Computed values

Q: What does PBE+D3(BJ) give for Ga2TeSe in P3m1 (+1.6% biaxial strain in the (0001) plane, other dimensions held)?
A: The strain energy is 3.908 meV/atom and the average in-plane normal stress (+ tensile, − compressive) is 1.529 GPa.

Q: What does SevenNet-l3i5 (machine-learned potential) give for orthorhombic AsGaIn<sub>3</sub>N<sub>3</sub> in No. 38 (shear strain of +3% between the [001] and [100] directions)?
A: The strain energy is 2.232 meV/atom and the shear stress is 1.346 GPa.

Task: estimate the DFT (PBE) result for trigonal C<sub>6</sub>Si<sub>5</sub>Sn in No. 156 ([0001] axis strained uniaxially by +1%).
Answer: strain energy 1.613 meV/atom and σ<sub>uniaxial</sub> (tensile > 0) 4.593 GPa

Q: What does DFT (PBE) give for In3GaSb4 in R3m (+1.5% uniaxial strain along [0001])?
A: The strain energy is 1.485 meV/atom and the σ<sub>uniaxial</sub> (tensile > 0) is 0.942 GPa.

Task: estimate the PET-OMat-S (machine-learned potential) result for hexagonal AlC<sub>2</sub>Cr<sub>4</sub>Sn in No. 187 (under biaxial strain of -1.2% in the (0001) plane).
Answer: strain energy 2.810 meV/atom and average in-plane normal stress (+ tensile, − compressive) -3.120 GPa

Q: What does MACE-MPA-0 (machine-learned potential) give for GeSi2 in P-3m1 (+2.4% biaxial strain in the (0001) plane)?
A: The strain energy is 12.91 meV/atom and the average in-plane normal stress (+ tensile, − compressive) is 3.859 GPa.

Task: estimate the DFT (PBE) result for cubic Rb2SiF6 in Fm-3m (-0.5% uniaxial strain along [001]).
Answer: strain energy -0.021 meV/atom and σ<sub>uniaxial</sub> (tensile > 0) -0.101 GPa

Task: estimate the DFT (PBEsol) result for monoclinic zinc metaphosphate in No. 9 ([010] axis strained uniaxially by +0.5%).
Answer: strain energy 0.008 meV/atom and σ<sub>uniaxial</sub> (tensile > 0) 0.342 GPa

Q: What does PET-OMat-S (machine-learned potential) give for CaCu5 in P6/mmm (+1% biaxial strain in the (11-20) plane, other dimensions held)?
A: The strain energy is 1.993 meV/atom and the average in-plane normal stress (+ tensile, − compressive) is 2.051 GPa.

Q: What does rev-vdW-DF2 give for hexagonal boron nitride ([0001] axis strained uniaxially by +1%)?
A: The strain energy is 0.021 meV/atom and the σ<sub>uniaxial</sub> (tensile > 0) is 0.340 GPa.

Q: What does DFT-LDA give for InGaN2 in P3m1 (+1.5% biaxial strain in the (0001) plane, other dimensions held)?
A: The strain energy is 6.415 meV/atom and the average in-plane normal stress (+ tensile, − compressive) is 5.338 GPa.

Task: estimate the DFT-LDA result for Ga2SbAs in P-4m2 (+3% biaxial strain in the (100) plane, other dimensions held).
Answer: strain energy 19.29 meV/atom and average in-plane normal stress (+ tensile, − compressive) 4.046 GPa

Q: What does DFT (PBEsol) give for IrIn6Si2O8 in Fm-3m (-3.6% biaxial strain in the (001) plane)?
A: The strain energy is 15.55 meV/atom and the average in-plane normal stress (+ tensile, − compressive) is -4.813 GPa.

Q: What does RPBE give for a nanosheet of ordered MoS<sub>0.5</sub>Se<sub>1.5</sub> (ε<sub>xx</sub> = +4%, other strain components zero, x ∥ shortest lattice vector)?
A: The strain energy is 15.07 meV/atom and the in-plane uniaxial stress (+ tensile, − compressive) is 3.731 N/m.

Q: What does PET-OMat-S (machine-learned potential) give for tetragonal ordered Zn<sub>2</sub>Sn<sub>0.5</sub>Si<sub>0.5</sub>O<sub>4</sub> in No. 82 (under biaxial strain of -0.5% in the (110) plane)?
A: The strain energy is 0.355 meV/atom and the average in-plane normal stress (+ tensile, − compressive) is -0.866 GPa.

Q: What does DFT-LDA give for TiHfO4 in F-43m (+1% biaxial strain in the (001) plane, other dimensions held)?
A: The strain energy is 3.270 meV/atom and the average in-plane normal stress (+ tensile, − compressive) is 1.970 GPa.